First-principles data

compound  symmetry  case  method  remark  result
aqueous cleavage of the Zn-O bond of Zn(OH)(H2O)2-OZn(OH)(H2O)2 (a cluster model of an oxide of In, Ga, Zn or Sn, such as IGZO or ITO) by NH2OH (by its O)  -  microsolvated by 3 extra waters, 1 mol/L etchant, metal binds the entering ligand first  PBE0-D3(BJ)/SMD//B3LYP-D4  this method missed its lab check; includes the metal's uptake of water; the metal may hold too few waters; forms with a further bridge, which can be much lower, were left out  Gibbs energy of the second transition state relative to the separated reactants (Zn-O breaks, 25 °C) 13.1 kJ/mol; Gibbs energy of the product complex relative to the separated reactants (25 °C) -4.1 kJ/mol
Si3N4 (amorphous, surface NH2: 4.3 nm⁻², surface NH: 4.3 nm⁻²)  -  etch step (*N)SiF3 + HF(g) + NH3(g) → *NH + NH3(g) + SiF4(g) (HF breaking the last Si-N back bond, with NH3 as the proton's relay; once the site has reacted with 2 HF), initial coordination shell of the reacting Si: 3 F at 1.58, 1.58 and 1.58 Å plus 1 N at 1.67 Å, scissile bond 1.67 Å, supercell area 1.16 nm²  RPBE//r2SCAN+rVV10  not checked against measurements; its edge-sharing tetrahedra may be unusually reactive; one patch of a glass that a learned potential made; one site of one small amorphous model; the surface is metastable, as it has a lower form  reaction energy (from the separated reactants to the separated products) -0.52 eV; reaction energy (from the separated reactants to the adsorbed products, before desorption) -0.29 eV; desorption energy of both gaseous products -0.23 eV
surface reaction PCH3* → CH3* + P* over θ-CuAl2(101) (Al/Cu termination)  -  -  rev-vdW-DF2  -  C-P distance in the transition state (breaking bond) 2.31 Å; magnitude of the transition state's imaginary frequency (rigid slab) 347 cm-1; net Bader charge on the adsorbate in the transition state -1.73 e; zero-point correction to the forward barrier -0.07 eV
the aqueous cleavage of the Zr-N bond of Zr(OH)3-NH2 (a cluster model of the oxidised surface of a nitride of Zr) by acid hydrolysis with H3O⁺  -  3 further explicit waters, etchant at 1 mol/L, hydrolysis  ωB97M-V/SMD//B3LYP-D4  this method missed its lab check; includes the metal's uptake of water; the metal may hold too few waters  electronic energy of the transition state relative to the separated reactants (Zr-N breaks and H transfer) -147.2 kJ/mol
4H-SiC(0001) surface with each topmost Si atom terminated by one OH group  -  band of the O-H stretch of hydrogen-bonded OH bonded to Si (the highest in wavenumber of 3 such; one mode per cell) at the reacting site after the step O-H* + Hf(NMe2)4 → O-Hf(NMe2)3* + HNMe2, 1.0 nm² surface cell  r2SCAN+rVV10  an idealized termination; the product may have lower forms  mean length of the stretching bonds 0.971 Å; Cartesian force constant between the bond's two atoms (along the bond) 45.0 eV/Å²; hydrogen-bond length from H to O 2.13 Å
amorphous In-Ga-Zn-O (In:Ga:Zn = 1:4:1)  -  Ga atom (neighbours O at 1.83, 1.85, 1.87 and 1.91 Å; nearest metal Ga at 3.19 Å; 2.42 Å from the defect) at interstitial H (charge +1; as a hydroxyl; nearest metals Ga at 2.3 Å, Zn at 2.3 Å, Ga at 2.4 Å, Ga at 2.5 Å and In at 2.8 Å)  DFT (r2SCAN)  such values missed their lab check; a learned potential made the glass  quadrupole coupling C_Q of ⁷¹Ga 19.6 MHz; field-gradient asymmetry η 0.56
the reaction Mo(C6H6)2* → Mo(C6H6)* + C6H6* on Mo(110) precovered with 11.4 O per nm²  -  1.75 nm² cell  rev-vdW-DF2  this method missed its lab check on clean surfaces' barriers; includes a transfer of charge that depends on the cell, and is probably overstated; the layer has a lower arrangement that the search missed; the path may rise further; only an estimate, as no saddle converged  activation barrier from the adsorbed reactant 0.65 eV
PH3 adsorbed on Si-terminated hexagonal MoSi2(10-11)  -  -  detailed balance with unit sticking on RPBE//rev-vdW-DF2  the same calculation in rev-vdW-DF2 missed its lab check on binding energies  log10 of the desorption rate constant in s⁻¹ (200 °C) 12.8; log10 of the desorption rate constant in s⁻¹ (300 °C) 13.4; log10 of the desorption rate constant in s⁻¹ (400 °C) 13.8
cubic ZnS  -  Rh-on-Zn substitution (Rh_Zn)  DD-RSH-CAM  -  emission width at 300 K (hole capture at charge -1) 0.38 eV
corundum (Al2O3)  -  vacancy–vacancy defect pair (V_O–V_O), spin-polarized, total moment 1 μB at charge state +1 and 0 μB at charge state 0  DD-r2SCAN  such barriers missed their lab check, and real ones can be far lower  Marcus capture barrier (electron capture at charge +1) 2.32 eV
monoclinic ZrO2  No. 14  Sn-on-Zr substitution (Sn_Zr), spin-polarized, total moment 1 μB at charge state +1 and 0 μB at charge state 0  HISS  the host also self-traps holes; such values missed their lab check  vertical photoionization energy (hole release from charge +1) 2.20 eV
initially clean Cu(111) with 6.1 Br atoms added per nm²  -  recoil ejection of CuBr from the surface, collective kick of the CuBr unit (shared ligands in) along the surface normal, outward, 9 Cu–Cu and 2 Br–Cu bonds to the surface, Cu at −2.03 Å relative to the highest atom, 0.66 nm² cell, 0 K, one 6.232 eV trajectory  r2SCAN molecular dynamics  -  kinetic energy of the CuBr along the normal (at 160.56 fs) 1.95 eV; kinetic energy of the CuBr along the normal (at 195.42 fs) 1.65 eV; kinetic energy of the CuBr along the normal (at 228.86 fs) 1.40 eV; kinetic energy of the CuBr along the normal (at 269.75 fs) 1.04 eV; kinetic energy of the CuBr along the normal (at 311.6 fs) 0.72 eV; kinetic energy of the CuBr along the normal (at 371.39 fs) 0.50 eV
hafnon (HfSiO4)  -  W-on-Hf substitution (W_Hf)  r2SCAN with HSE06 band edges  a further charge may be stable  highest stable charge 2 e; lowest stable charge -4 e
diamond(111), with one H on each top C atom  -  etch step (*C)3CH + NF2(g) → (*C)3C• + NHF2(g) (NF2• taking H), 0.88 nm² cell  r2SCAN+rVV10  charges from the smooth valence density  Bader charge of the reacting C atom at the transition state -0.14 e; Bader charge of the reacting H atom at the transition state 0.34 e; Bader charge of the reacting N atom at the transition state 0.29 e
gaseous GeFI2  -  name: fluorodiiodogermyl radical  G0W0@ωB97X-D3(BJ)//ωB97X-D3(BJ)  not checked against measurements  binding energy of occupied level 7 (counted from the highest, with levels of like energy grouped) 11.6 eV; binding energy of occupied level 8 (counted from the highest, with levels of like energy grouped) 12.1 eV; binding energy of occupied level 9 (counted from the highest, with levels of like energy grouped) 14.1 eV; binding energy of occupied level 10 (counted from the highest, with levels of like energy grouped) 14.7 eV; binding energy of occupied level 11 (counted from the highest, with levels of like energy grouped) 15.0 eV; binding energy of occupied level 12 (counted from the highest, with levels of like energy grouped) 17.6 eV
ferroelectric Pca2_1 Hf0.5Zr0.5O2(001) film sandwiched between Ta-terminated TaN(111) electrodes under short-circuit conditions  -  8 cation planes thick, ordered alloy, rock-salt TaN strained to fit the film, abrupt single-domain model, polarization counted from cubic fluorite, with 1 O added for each outermost cation at its top interface, polarized toward the top interface, at the interface that the polarization points away from  r2SCAN+rVV10  not checked against measurements; an electrode reconstructed  areal density of contacts from the film's O to the electrode's Ta 22.7 per nm²; shortest length of contacts from the film's O to the electrode's Ta 2.11 Å; mean length of contacts from the film's O to the electrode's Ta 2.18 Å; areal density of contacts from the film's Hf to the electrode's Ta 13.9 per nm²; shortest length of contacts from the film's Hf to the electrode's Ta 2.93 Å; mean length of contacts from the film's Hf to the electrode's Ta 3.51 Å